DFT results

According to PBE+U, BaCr2Fe2O7 in R32 has a cell length a of 5.669 Å and a c lattice constant of 25.69 Å. At the rev-vdW-DF2 level, NbMoS2Se2 in P-6m2, #187 (+3% biaxial strain in the (0001) plane) shows an average volume per atom of 21 Å^3/atom.